{"formula": "potassium cerium erbium selenide (K2CeErSe4)", "sg": "P2/m", "xc": "r2SCAN+rVV10", "site moments without the 4f moments of Er (Ce) [μB]": 1.01}